Simulation summary

Ti2CuAl3 (space group R-3m) (+1.5% biaxial strain in the (11-20) plane) was studied in DFT-HSE06, where its calculated band gap equals 0.00 eV.

Within r²SCAN+D3(BJ), AuPS2 (space group Pm, No. 6) (+1% biaxial strain in the (100) plane) is found to have an energy relative to the unstrained cell of 1.694 meV/atom and a mean in-plane stress, positive in tension of 1.229 GPa.

Within EAM (force field), Ag3CuTi2 (space group P-6m2, No. 187) (+1.5% biaxial strain in the (11-20) plane) (remark: without LO-TO splitting) is found to have a top optical phonon of 272 cm-1.

Within DFT-PBEsol, Ge2La2TiZr (space group Immm, No. 71) is found to have an energy of formation of -0.66 eV/atom.